Compound	Space group	Case	Functional	Remark	Result
Rb2VBr5	I4mm	uniaxial ε_[001] = -2.4%, ε_⊥ = 0	r²SCAN	-	net magnetization 0.25 μ_B/atom
ordered Mg0.375Zn0.625S	R3m	-	PBEsol	-	electron effective mass 0.19 m₀
PrRhNiGeSb	P4/nmm	on the lattice of PrRhNiSnSb	PBEsol+SOC	-	net magnetization 0.45 μ_B/atom
NiAlCl6	C2/m	-	HSEsol	-	maximum atom-resolved spin moment 0.919 Bohr magnetons
Ag2PtI3Br	Amm2	lattice parameters set to K2PtI3Br values	PET-OMat-S (machine-learned potential)	without LO-TO splitting	maximum zone-center phonon frequency (no LO-TO splitting) 221 1/cm
DyInCu3Au	R3m	-	HSE06	-	net magnetization 0.84 μ_B/atom
BiSbSi2O7	C2	-	HSE06	-	calculated direct band gap 3.400 eV; median photon energy of the optical transitions 9.158 eV
Hf3Ga5	Pmmm	-	r²SCAN	-	formation energy -0.47 eV/atom
C16H4I4N4	P-1	-	r2SCAN+D3(BJ)-ATM	doubtful	electron effective mass 4.32 m₀
Dy2Pd3ZnSi4	P-4m2	-	PBEsol	-	formation energy -0.84 eV/atom
ThBi	P63/mmc	-	PET-MAD-S 1.6 (machine-learned potential)	-	Hill-averaged shear modulus G_H 26.31 GPa; modulus of elasticity (Hill average) 67.50 GPa; ΔE relative to the CsCl-type structure 8.91 meV atom⁻¹; VRH Poisson's ratio 0.283; speed of sound (longitudinal, polycrystalline) 2.898 km/s; polycrystalline shear wave velocity 1.595 km/s
Ba2Fe2O5	P4/mmm	spins 90° spiral	PBEsol+U	-	net magnetization 0.00 μ_B/atom